{"formula": "loss of one Br atom from adsorbed Ti(NH)Br to the N/Ti-terminated TiN(100) surface, leaving Ti(NH)* and Br*", "xc": "rev-vdW-DF2", "remark": "this method missed its lab check; the top lies below the separated reactants or products", "E_TS − E_IS, with the adsorbed reactant as initial state [eV]": 1.29}
{"formula": "gaseous AlH(CF3)", "case": "name: hydrido(trifluoromethyl)aluminium", "xc": "ωB97M-V//ωB97X-D3(BJ)", "Al 3p character of the excess-electron orbital in the relaxed anion [%]": 46, "Al 3s character of the excess-electron orbital in the relaxed anion [%]": 35, "H 1s character of the excess-electron orbital in the relaxed anion [%]": 9, "fraction of the relaxed anion's excess-electron orbital outside the occupied free-atom shells [%]": 4, "RMS radius of the excess-electron orbital in the relaxed anion [Å]": 1.9}
{"formula": "extra aluminum atom in amorphous hydrogenated silicon carbide (a-SiC:H) with H content of 42%", "case": "for q = 0, averaged over cells with only the lowest-energy site of each counted", "xc": "DFT-r2SCAN", "remark": "the glass is a bond-switching model", "N↑ − N↓ [μB]": 1}
{"formula": "polar Pca2₁ ZrO2 with cation-site fractions of 12.5% Gd and 12.5% Ta", "case": "no applied stress, one quasirandom Zr24Gd4Ta4O64 supercell, single-domain homogeneous reversal by way of the T phase (P4_2/nmc)", "xc": "HSE06 on r²SCAN+rVV10 geometries", "remark": "4f levels left out", "calculated electronic band gap (at the transition state) [eV]": 5.35}
{"formula": "gas-phase bond fission of SnHCl2 yielding SnCl2 + H", "xc": "ωB97M-V//ωB97X-D3(BJ)", "remark": "not checked against measurements", "bond dissociation energy at 0 K [eV]": 1.05}
{"formula": "wurtzite Al0.67Sc0.33N with 2.08% Mg on the cation sublattice and 2.08% O on the anion sublattice", "case": "fully relaxed, single Al31Sc16MgN47O SQS", "xc": "r²SCAN+rVV10", "basal-plane static dielectric constant at fixed strain": 9.38, "ε_33^S (static)": 13.07}
{"formula": "the gas-phase dissociation SiH3(SH)⁻ → SiH3⁻ + SH", "xc": "ωB97M-V//ωB97X-D3(BJ)", "remark": "not checked against measurements; the ion is at best metastable", "reaction energy for dissociation at 0 K [eV]": 1.77}
{"formula": "a-ZrO2", "case": "reaction Zr-O + NH3 → Zr-NH2 + H-O of one molecule with one Zr-O bond, molecule still intact beside one typical 2.05 Å bond, original first shell of the target Zr: 7 O, of the leaving O: 3 Zr at 98° and 140° to the bond", "xc": "r²SCAN+rVV10", "remark": "a learned potential made the glass; other bonds change too", "Bader charge on the attacked Zr atom [e]": 2.65, "atoms-in-molecules (AIM) net charge of the leaving oxygen [e]": -1.36, "net Bader charge on the reacting molecule's N [e]": -1.35, "net atomic charge of the transferred H from Bader analysis [e]": 0.47}
{"formula": "gas-phase dissociative ionization e⁻ + Hf(NMe2)2(OH) → Hf(NMe2)2⁺ + OH + 2 e⁻", "xc": "PBE0-D3(BJ)//ωB97X-D3(BJ)", "remark": "not checked against measurements", "thermochemical threshold at 0 K [eV]": 11.05}
{"formula": "gaseous InMe2I", "xc": "PBE0-D3(BJ)", "electric dipole moment [D]": 3.57, "HOMO energy level [eV]": -6.95, "calculated E_gap (HOMO-LUMO) [eV]": 5.57, "ZPVE [kJ mol⁻¹]": 187.7, "absolute entropy at 298 K (standard state) [J/(mol K)]": 388, "harmonic wavenumber of the strongest infrared band [cm-1]": 752}
{"formula": "BaAu2", "sg": "P6/mmm", "case": "r2SCAN structure", "xc": "LAK + Boltzmann transport with a constant mean free path", "remark": "not checked against measurements", "transverse Lorentz-force magnetoresistance Δρ/ρ (mean over three axes, B × MFP = 100 T nm) [%]": 1.3, "transverse Lorentz-force magnetoresistance Δρ/ρ (mean over three axes, B × MFP = 1000 T nm) [%]": 44, "orbital contribution to the longitudinal magnetoresistance at Bλ = 100 T nm, averaged over x, y and z [%]": 0.83, "orbital contribution to the longitudinal magnetoresistance at Bλ = 1000 T nm, averaged over x, y and z [%]": 13}
{"formula": "amorphous SiO2 surface bearing 4.1 OH groups per nm²", "case": "reaction O-H* + Mo(NtBu)2(NMe2)2 → O-Mo(NtBu)2(NMe2)* + HNMe2 (Mo(NtBu)2(NMe2)2 = bis(tert-butylimido)bis(dimethylamido)molybdenum) at a full inhibitor layer of bis(dimethylamino)dimethylsilane (bound by SiMe2(NMe2)2 + H* → SiC4H12N* + C2H7N; 2.1 per nm²), less one molecule per cell,, 1.45 nm² surface unit cell, gas-phase pressure of 10 Pa", "xc": "transition-state theory on r²SCAN+rVV10", "remark": "not checked against measurements; from a constrained structure, not a true saddle; one patch of a glass that a learned potential made; the reference layer relaxed to a lower form; the slab has a lower form; with estimated vibrations", "log10 of net reaction events per site per second at 150 °C, disregarding competing reactions": -2.7, "log10 of net reaction events per site per second at 250 °C, disregarding competing reactions": -3.7, "log10 of net reaction events per site per second at 350 °C, disregarding competing reactions": -4.4}